{"formula": "FeNi3Ge4(011) slab", "sg": "Pm, no. 6", "xc": "DFT-PBEsol", "γ_surf [J m⁻²]": 1.63}
{"formula": "LiCdBi", "sg": "Pnma", "case": "(100) surface", "xc": "r2SCAN+D4", "γ_surf [J m⁻²]": 0.28}
{"formula": "MgCoNi(112) slab", "sg": "Imma, no. 74", "xc": "DFT (r2SCAN)", "γ_surf [J m⁻²]": 1.90}
{"formula": "alpha-GeTe", "sg": "R3m", "case": "(01-15) surface", "xc": "r2SCAN+rVV10", "γ_surf [J m⁻²]": 0.38}